First-principles data

| compound | space group | system | functional | result | expt. |
|---|---|---|---|---|---|
| ordered AlP₀.₅As₀.₅ | R3m | at p = 6 GPa | DFT (PBEsol) | lowest Γ-point phonon frequency excluding acoustic modes (imaginary reported as negative) 72.97 1/cm | - |
| Hf₂Si₄TaTi | Pmm2 | - | MACE-MPA-0 (machine-learned potential) | lowest Γ-point phonon frequency excluding acoustic modes (imaginary reported as negative) -57.20 1/cm | - |
| In2SeS | Pm | -2% uniaxial strain along [100] | PBE+D3(BJ) | lowest Γ-point phonon frequency excluding acoustic modes (imaginary reported as negative) 39.99 1/cm | - |
| NiCoB2 | P21/m | - | SevenNet-l3i5 (machine-learned potential) | lowest Γ-point phonon frequency excluding acoustic modes (imaginary reported as negative) 155.9 1/cm | - |
| Ca2CdZnO4 | Pmm2 | - | MACE-MPA-0 (machine-learned potential) | lowest Γ-point phonon frequency excluding acoustic modes (imaginary reported as negative) -134.4 1/cm | - |
| ordered AlSb₀.₇₅As₀.₂₅ | Amm2 | - | PET-OMAD-S (machine-learned potential) | lowest Γ-point phonon frequency excluding acoustic modes (imaginary reported as negative) 50.00 1/cm | - |
| HgSnGeO | R3m | - | DFT (PBE) | lowest Γ-point phonon frequency excluding acoustic modes (imaginary reported as negative) -48.14 1/cm | - |
| AsB₄P₂Sb | R3m | - | DFT (PBE) | lowest Γ-point phonon frequency excluding acoustic modes (imaginary reported as negative) 93.98 1/cm | - |
| NiP₄Si₃ | I4̄2m | at p = 6 GPa | DFT (r2SCAN) | lowest Γ-point phonon frequency excluding acoustic modes (imaginary reported as negative) 139.9 1/cm | - |
| ordered Sc₀.₇₅Al₀.₂₅N | P4̄3m | -0.75% strain applied along the [110] axis | DFT (PBEsol) | lowest Γ-point phonon frequency excluding acoustic modes (imaginary reported as negative) 218.3 1/cm | - |
| RbLaS2 | R-3m | +2.4% biaxial strain in the (10-10) plane, other dimensions held | DFT (PBEsol) | lowest Γ-point phonon frequency excluding acoustic modes (imaginary reported as negative) 57.16 1/cm; relative permittivity ε_r (electronic contribution, averaged over directions) 4.707; direction-averaged n(0) 2.170 | - |
| CoPdPtRu | Pmmm | - | PET-OMat-S (machine-learned potential) | lowest Γ-point phonon frequency excluding acoustic modes (imaginary reported as negative) 113.0 1/cm | - |
| Nb₂O₈TaTi | Pm | - | SevenNet-0 (machine-learned potential) | lowest Γ-point phonon frequency excluding acoustic modes (imaginary reported as negative) 57.98 1/cm | - |
| O₆RuSr₂Zr | I4/m | - | SevenNet-0 (machine-learned potential) | lowest Γ-point phonon frequency excluding acoustic modes (imaginary reported as negative) -65.02 1/cm | - |
| ordered Ge₁.₅Si₁.₅N₄ | R3̄m | - | PET-OMat-S (machine-learned potential) | lowest Γ-point phonon frequency excluding acoustic modes (imaginary reported as negative) 144.0 1/cm | - |
| AsBrNaY | R3m | - | PET-OMAD-S (machine-learned potential) | lowest Γ-point phonon frequency excluding acoustic modes (imaginary reported as negative) 73.73 1/cm | - |
| B1 NZr | - | +1.5% strain applied along the [001] axis | optB88-vdW | lowest Γ-point phonon frequency excluding acoustic modes (imaginary reported as negative) 439.1 1/cm | - |
| ordered Ta₂.₅Nb₀.₅CN₂ | Cm | - | PET-OMat-S (machine-learned potential) | lowest Γ-point phonon frequency excluding acoustic modes (imaginary reported as negative) 147.3 1/cm | - |
| ordered In₀.₅Ga₀.₅S₀.₅Se₀.₅ | - | ultrathin sheet | DFT (PBEsol) | lowest Γ-point phonon frequency excluding acoustic modes (imaginary reported as negative) 47.53 1/cm | - |
| AlO₃Sc | Pm3̄m | - | DFT (PBE) | lowest Γ-point phonon frequency excluding acoustic modes (imaginary reported as negative) -263.7 1/cm | - |
| LaN₃Sc₂ | P3̄m1 | - | MACE-MPA-0+D3(BJ) (machine-learned potential) | lowest Γ-point phonon frequency excluding acoustic modes (imaginary reported as negative) 102.0 1/cm | - |
| ScInN2 | R-3m | -1% biaxial strain in the (10-10) plane | DFT (PBE) | lowest Γ-point phonon frequency excluding acoustic modes (imaginary reported as negative) 127.4 1/cm | - |
| AsGa₂InP₂ | I4̄m2 | - | PET-OMat-S (machine-learned potential) | lowest Γ-point phonon frequency excluding acoustic modes (imaginary reported as negative) 67.17 1/cm | - |
| wurtzite AlAs | P6₃mc | - | PET-MAD-S 1.6 (machine-learned potential) | lowest Γ-point phonon frequency excluding acoustic modes (imaginary reported as negative) 77.03 1/cm | - |
| GeO₆Ti₂ | C222 | - | SevenNet-0 (machine-learned potential) | lowest Γ-point phonon frequency excluding acoustic modes (imaginary reported as negative) -38.20 1/cm | - |
| AlGa₂Sb₃ | I4̄m2 | (001)-plane biaxial strain: -2% | DFT (PBEsol) | lowest Γ-point phonon frequency excluding acoustic modes (imaginary reported as negative) 47.90 1/cm | - |
| SiGe2C | P-4m2 | +1% uniaxial strain along [100] | DFT (PBE) | lowest Γ-point phonon frequency excluding acoustic modes (imaginary reported as negative) 126.0 1/cm | - |
| RhCuAl2 | Fm-3m | - | DFT (PBE) | lowest Γ-point phonon frequency excluding acoustic modes (imaginary reported as negative) 129.7 1/cm | - |
| BiCa₂O₆Sc | P4/mmm | - | MACE-MPA-0 (machine-learned potential) | lowest Γ-point phonon frequency excluding acoustic modes (imaginary reported as negative) -146.7 1/cm | - |
| Ba2TiTaO6 | P4/mmm | - | PET-OMat-S (machine-learned potential) | lowest Γ-point phonon frequency excluding acoustic modes (imaginary reported as negative) 98.20 1/cm | - |
| cubic perovskite LiO₃Ta | - | - | DFT (PBE) | lowest Γ-point phonon frequency excluding acoustic modes (imaginary reported as negative) -225.3 1/cm; relative permittivity ε_r (electronic contribution, averaged over directions) 5.242; direction-averaged n(0) 2.289; birefringence (n_e − n_o) 0.000 | LiO3Ta (R3c): electronic permittivity 4.497 (single crystal, in the basal plane, 300 K, polarized infrared reflectivity), refractive index 2.18 (single crystal, at 633 nm, listed as n0), size of the birefringence 0.002 (stoichiometric composition) |
| hexagonal TeZn | P6₃mc | (0001)-plane biaxial strain: +3% | DFT (PBEsol) | lowest Γ-point phonon frequency excluding acoustic modes (imaginary reported as negative) 37.27 1/cm | - |